DFT results

crystal, symmetry, method, result
NbMn3B2, P6/mmm, r2SCAN, mean Nb Bader volume 14.3 Å3; mean Mn Bader volume 10.4 Å3; mean B Bader volume 9.5 Å3
Zr3PdCu2, P4/mmm, r2SCAN, mean Zr Bader volume 15.4 Å3; mean Pd Bader volume 22.6 Å3; mean Cu Bader volume 18.8 Å3
Ag2Cu2AsO6, C2/m, r2SCAN+U, mean Ag Bader volume 18.4 Å3; mean Cu Bader volume 9.0 Å3; mean As Bader volume 6.0 Å3; mean O Bader volume 11.8 Å3
Ba3ZnIn4, Pmmn, r2SCAN, mean Ba Bader volume 32.6 Å3; mean Zn Bader volume 23.6 Å3; mean In Bader volume 39.3 Å3